r²SCAN predicts that dissolved Pd in ZrN in Fm-3m (rich limits set by the pure elements or spontaneous vacancies, ignoring other compounds) (remark: this method missed its lab check) has a Q (V_N mechanism, equilibrium, Zr-rich, from the most stable site) of 3.35 eV and an activation energy for N-vacancy-mediated diffusion at equilibrium under N-rich conditions, referenced to the most stable site of 8.76 eV.